DFT results

| compound | symmetry | theory | result |
|---|---|---|---|
| NaSH | P2_1/m | r2SCAN | electron effective mass m_e* at 18° to [101] 0.55 m_0; conduction-band effective mass normal to that direction 0.33 m_0 |
| C8H12Cl6N6O2Sn | P-1 | r²SCAN+rVV10 | electron effective mass at 3° from the b axis 1.9 m_0; electron mass 2° off the a-axis 4.7 m_0 |